DFT results

HSE06+rVV10 on r²SCAN+rVV10 geometries run on Na adatom on free-standing 1L 1H-WS2 with a WS6 nanopore (one W and all six S bonded to it absent), adsorption site, 74-atom periodic sheet finished: highest filled level relative to the vacuum (on the atom's side) = -5.75 eV, lowest empty level relative to the vacuum (on the atom's side) = -5.01 eV
PBEsol ΔSCF on r²SCAN+rVV10 geometries run on bare Cu(111) slab, Cl atom (bonded to P; one of 3 alike) of intact adsorbed PCl3, adsorbate coverage of 1.14 per nm² (remark: its lab check passed, but had no case like this; at best metastable, as a reacted form is lower) finished: core-level Cl 2p3/2 binding energy (from the Fermi level, calibrated to one measured line) = 199.23 eV
HISS run on α-quartz SiO2 (P3221), Pd on Si's site, net spin 0 μB at charge -2 and 1 μB at charge -3 (remark: a lower electronic state was found; an unsure charge correction; a lower state was found; such values missed their lab check) finished: relaxation energy (charge -2, from the geometry of charge -3) = 1.88 eV, relaxation energy (charge -3, from the geometry of charge -2) = 1.84 eV
rev-vdW-DF2 run on SiF3N(CH3)2 adsorbed on Si-terminated NiSi2(111) finished: zero-point energy change on adsorption = 0.02 eV, net Bader charge on the adsorbate = -0.02 e, work function change on adsorption (one adsorbate per 1.15 nm²) = -0.29 eV, highest harmonic wavenumber of the adsorbate = 3020 cm-1